Simulation summary

## Sb3ScSe2Te4 (space group R3m)
r2SCAN+D3(BJ) results
calculated smallest direct gap: 0.363 eV

## F2Xe (space group I4/mmm)
rVV10 results
calculated smallest direct gap: 2.369 eV

## Ga2SSeTe2Zn (space group P1)
rev-vdW-DF2 results
calculated smallest direct gap: 0.823 eV

## ordered BiSbS0.5Se0.5Te2 (space group Cm)
optB86b-vdW results
calculated smallest direct gap: 0.473 eV

## AgGa2AsS2 (space group I-4m2), at 1 GPa
HSE06 results
calculated smallest direct gap: 1.240 eV

## Cl4InK2Rb (space group P2/m), -1.5% biaxial strain in the (001) plane
HISS results
calculated smallest direct gap: 4.666 eV

## Li3YAs2 (space group P-3m1)
PBE0 results
calculated smallest direct gap: 2.397 eV

## MgSnAsSb (space group R3m)
HSE06 results
calculated smallest direct gap: 0.622 eV
mh* (harmonic average over directions): 0.148 mₑ

## ordered ZnSn0.5Si0.5N2 (space group I-4), +2% biaxial strain in the (001) plane, other dimensions held
DD-RSH-CAM results
calculated smallest direct gap: 3.133 eV

## Li2RaS4Si (space group I-42m)
WC results
calculated smallest direct gap: 2.703 eV

## CdCu2GeS2Se2 (space group Fmm2), -3.6% biaxial strain in the (001) plane
HSE06 results
calculated smallest direct gap: 1.312 eV
strain energy: 15.13 meV atom⁻¹
average in-plane stress (σxx + σyy)/2 (tensile > 0): -3.188 GPa

## Br5Cs2ITh (space group I4mm), -1.6% uniaxial strain along [100]
PBE0 results
calculated smallest direct gap: 5.587 eV
strain energy: 0.373 meV atom⁻¹
stress along the uniaxial loading direction (positive for tension): -0.176 GPa